Calculated properties

At the r²SCAN level, TaW3Se8 (P-6m2, #187) (under biaxial strain of +0.8% in the (0001) plane) shows a density of states within about 0.4 eV of the Fermi level of 0.201 states/eV per atom.
At the GGA-PBEsol level, Cd3Dy (I4/mmm, #139) shows a density of states within about 0.4 eV of the Fermi level of 1.643 states/eV per atom.